In₂Se in C2/m, (110)-oriented surface, 7.8 Å slab / SOGGA / density of states within about 0.2 eV of the Fermi level: 0.250 states/eV per atom
ilmenite-type ZnTiO₃, Ag_Ti defect, sublattice concentration 1/8 / vdW-DF-cx / net spin moment of the cell: 1 μB / largest spin moment on one atom: 0.314 μB
Cu14InGa in P4/mmm, neutral Ga-on-Cu antisite (site 2 of 5), 32-atom cell / r²SCAN / density of states within about 0.4 eV of the Fermi level: 0.286 states/eV per atom
TaRhCuGa in F4̄3m / HISS / calculated band gap: 0.40 eV